monoclinic ZrO2 in P21/c, Al on Zr's site next to Sc on Zr's site, charge -1, spin 1/2, about C1 symmetry, nucleus: Zr with 7 O at 2.05 to 2.30 Å, 4.76 Å from the atom with the most spin
functional: HSE06 hybrid DFT
remark: this charge is never the stable one; the isotropic part is numerically unsure by about 3 MHz; the isotropic part lacks core polarization
zirconium-91 principal hyperfine coupling (smallest in magnitude): 0.16 MHz
zirconium-91 principal hyperfine coupling (intermediate in magnitude): 0.23 MHz
largest-magnitude principal value of the ⁹¹Zr hyperfine tensor: -1.17 MHz

ordered Hf0.5Zr0.5O2 in Pc, no. 7, vacant hafnium site complexed with tungsten replacing hafnium, polar orthorhombic phase, Hf and Zr in alternate (001) planes, charge -1, spin 1/2, about C1 symmetry, nucleus: Zr with 7 O at 2.01 to 2.28 Å, 2.15 Å from the atom with the most spin
functional: HSE06 hybrid DFT
remark: this charge is never the stable one; the isotropic part is numerically unsure by about 3 MHz; the isotropic part lacks core polarization
zirconium-91 principal hyperfine coupling (smallest in magnitude): 9.31 MHz
zirconium-91 principal hyperfine coupling (intermediate in magnitude): 12.1 MHz
largest-magnitude principal value of the ⁹¹Zr hyperfine tensor: 13.1 MHz